Formula  Space group  System  Theory  Result
AuCu3Sn4  Pmma  -2% biaxial strain in the (001) plane  PET-MAD-S 1.6 (machine-learned potential)  atomic volume 20 Å³/atom
orthorhombic O3 S3 W2  Cmmm, No. 65  -  PBEsol  calculated band gap 0.0 eV